Within HSE06, Zn on Si's site next to Zn on Si's site in diamond cubic Si in Fd-3m (charge -1, spin 1/2, about C2h symmetry, nucleus: Si with 3 Si at 2.33 to 2.36 Å and 1 Zn at 2.38 Å, with the most spin, mean of 4 alike) (remark: probably depends on the cell's size; the isotropic part lacks core polarization) is found to have an A_iso(²⁹Si) of -36.8 MHz and an anisotropic ²⁹Si hyperfine constant b (A∥ = a + 2b) of -13.4 MHz.